First-principles data

CsMg3ZnPAs2 (Pmm2), -1.5% (010) biaxial strain, out-of-plane dimension fixed | r2SCAN+rVV10 | electron effective mass m*: 0.33 m0
CaN6 (P21/m) | GGA-PBEsol | theoretical density: 2.296 g cm⁻³ | average nearest-neighbor distance: 1.363 Å | a-axis lattice constant: 5.196 Å | cell length b: 3.615 Å | lattice parameter c: 9.652 Å | lattice angle β of the conventional cell: 97.96 deg; vs lab value: CaN6 (Fddd): density 2.2 g/cm³
ordered Cs0.5Rb0.5NaSe0.5S0.5 (Pm) | HSE | energy per atom referenced to the Imm2 atomic arrangement: -0.651 meV atom⁻¹
Sc6In2CN (P4/mmm) | BLYP | average volume per atom: 19.0 Å³ per atom
In2O (P-3m1) | HSE12s | computed energy gap: 0.00 eV
Ta3TiCr2Pt2 (I4mm) | HSE | E_form: -0.24 eV atom⁻¹
BaHgIn (C2/m) | N12 (remark: doubtful: it includes the strain energy of another functional's geometry) | E_form: -0.41 eV atom⁻¹
NaMnSi2O6 (C2/c), spins ferromagnetic | LAK | maximum site-projected spin moment: 3.713 μB